DFT results

According to DFT-HSE06, tetragonal Ag3BiSe4 (space group #121) (biaxial ε_∥ = -1.2%, (001) plane) has a density of states within about 0.2 eV of the Fermi level of 0.208 states/eV per atom. At the revTPSS level, rhombohedral B4NPSb2 (space group #160) shows a density of states within about 0.2 eV of the Fermi level of 0.069 states/eV per atom.